Calculations on the precursor complex in the gas-phase ligand metathesis of NbH3F2 with BH3 giving NbH4F and BH2F (multiplicity = 1) with PW6B95-D3(BJ)//ωB97X-D3(BJ) (remark: not checked against measurements) yield a relative enthalpy at 298 K (vs. separated reactants) of -169.1 kJ/mol.
With PW6B95-D3(BJ)//ωB97X-D3(BJ), we obtain for the reactant complex of the gas-phase ligand exchange Zr(CH3)3Cl + Al(CH3)3 → Zr(CH3)4 + Al(CH3)2Cl (singlet) (remark: not checked against measurements) a relative enthalpy at 298 K (vs. separated reactants) of -80.9 kJ/mol.
With PBE0-D3(BJ)//ωB97X-D3(BJ), we obtain for the reactant complex of the gas-phase oxidative addition Ru(CH3)Cp(CO) + HBr → RuH(CH3)CpBr(CO) (multiplicity = 1) (remark: not checked against measurements) a relative enthalpy at 298 K (vs. separated reactants) of -59.7 kJ/mol.
Calculations on the gas-phase adduct of Ta(CH3O)4(NH2) with NH3 preceding protonolysis to Ta(CH3O)3(NH2)2 and CH3OH (multiplicity = 1) with r²SCAN-D4//ωB97X-D3(BJ) (remark: not checked against measurements) yield a relative enthalpy at 298 K (vs. separated reactants) of -51.3 kJ/mol.
With r²SCAN-D4//ωB97X-D3(BJ), we obtain for the precursor complex in the gas-phase ligand metathesis of PtF6 with SiH2Cl2 giving PtClF5 and SiH2ClF (triplet state) (remark: not checked against measurements; strong spin-orbit coupling is left out) a relative enthalpy at 298 K (vs. separated reactants) of -41.6 kJ/mol.
Calculations on the reactant complex of the gas-phase abstraction Cu(acac)2 + O → Cu(CH3C(O)CHC(CH2)O)(acac) + OH (quartet; acac: acetylacetonate) with PBE0-D3(BJ)//ωB97X-D3(BJ) (remark: not checked against measurements) yield a relative enthalpy at 298 K (vs. separated reactants) of -10.0 kJ/mol.
Calculations on the reactant complex of the gas-phase protolysis ScBr2Cl + HCl → ScBrCl2 + HBr (singlet) with PBE0-D3(BJ)//ωB97X-D3(BJ) (remark: not checked against measurements) yield a relative enthalpy at 298 K (vs. separated reactants) of -59.1 kJ/mol.
With PBE0-D3(BJ)//ωB97X-D3(BJ), we obtain for the product complex of the gas-phase ligand exchange Rh(hfac)(CO)2 + Al(CH3)2Cl → RhCl(CO)2 + Al(hfac)(CH3)2 (singlet; hfac: hexafluoroacetylacetonate) (remark: not checked against measurements) a relative enthalpy at 298 K (vs. separated reactants) of -130.9 kJ/mol.
Calculations on the reactant complex of the gas-phase ligand exchange Ta((CH3)3CN)(N(CH3)2)3 + AlH(CH3)2 → TaH((CH3)3CN)(N(CH3)2)2 + Al(N(CH3)2)(CH3)2 (multiplicity = 1) with PW6B95-D3(BJ)//ωB97X-D3(BJ) (remark: not checked against measurements) yield a relative enthalpy at 298 K (vs. separated reactants) of -163.1 kJ/mol.
Calculations on an intermediate of the gas-phase protolysis IrF5I + HI → IrF4I2 + HF (quartet, whose only reacting bonds are the old Ir-F and the new H-F) with PW6B95-D3(BJ)//ωB97X-D3(BJ) (remark: not checked against measurements; strong spin-orbit coupling is left out) yield a relative enthalpy at 298 K (vs. separated reactants) of -94.5 kJ/mol.
With PW6B95-D3(BJ)//ωB97X-D3(BJ), we obtain for the reactant complex of the gas-phase ligand exchange Sc(Me-amd)Cp2 + AlH3 → ScH(Me-amd)Cp + AlH2Cp (singlet; Me-amd: N,N'-dimethylacetamidinate) (remark: not checked against measurements) a relative enthalpy at 298 K (vs. separated reactants) of -159.7 kJ/mol.
With r²SCAN-D4//ωB97X-D3(BJ), we obtain for the gas-phase adduct of Ti(NH2)I3 with NH3 preceding protonolysis to Ti(NH2)2I2 and HI (multiplicity = 1) (remark: not checked against measurements) a relative enthalpy at 298 K (vs. separated reactants) of -64.0 kJ/mol.
Calculations on a ligand-exchange intermediate for Co(CH2CHCH2)(CO)3(g) + TiCl4(g) → CoCl(CO)3(g) + Ti(CH2CHCH2)Cl3(g) (S = 0, new bonds formed and old bonds not yet broken) with PBE0-D3(BJ)//ωB97X-D3(BJ) (ωB97X-V for some structures) (remark: not checked against measurements) yield a relative enthalpy at 298 K (vs. separated reactants) of 38.0 kJ/mol.
Calculations on the gas-phase adduct of Ga(OH)F2 with H2O preceding protonolysis to Ga(OH)2F and HF (multiplicity = 1) with ωB97M-V//ωB97X-D3(BJ) (remark: not checked against measurements) yield a relative enthalpy at 298 K (vs. separated reactants) of -91.1 kJ/mol.
Calculations on the reactant complex of the gas-phase silylation CuI + SiH2Cl2 → Cu(SiHCl2) + HI (singlet) with PBE0-D3(BJ)//ωB97X-D3(BJ) (remark: not checked against measurements) yield a relative enthalpy at 298 K (vs. separated reactants) of -78.0 kJ/mol.
Calculations on the product complex of the gas-phase ligand exchange Ir(acac)(cod) + BCl3 → Ir(cod)Cl + BCl2OC(CH3)(CHC(CH3)(O)) (singlet; acac: acetylacetonate, cod: 1,5-cyclooctadiene) with PW6B95-D3(BJ)//ωB97X-D3(BJ) (remark: not checked against measurements) yield a relative enthalpy at 298 K (vs. separated reactants) of -141.0 kJ/mol.